Q: What does r2SCAN+SOC give for chalcopyrite-type ZnSnP$_2$?
A: The spin-orbit splitting energy Δ$_0$ of the valence band is 0.077 eV, the valence-band spin-splitting energy is 0.00 meV and the energy separation of the spin-split conduction bands is 0.00 meV.

Q: What does DFT-r2SCAN give for Ba2Ca6Pt in Fm-3m?
A: The small-sphere absorption in water over the 400–700 nm range is 51 μm²/μm³ and the small-sphere absorption in water over the 700–1350 nm range is 9.5 μm²/μm³.